{"compound": "YGa3Cu4O8", "space_group": "#12", "method": "SOGGA11", "remark": "doubtful: it includes the strain energy of another functional's geometry", "mixing energy relative to YCuO2 and GaCuO2 in the P63/mmc structure [meV per atom]": 82.69}
{"compound": "Y2GeCl2", "space_group": "#166", "system": "freestanding sheet, 3 layers", "method": "vdW-DF", "electron affinity (EA) [eV]": 4.01}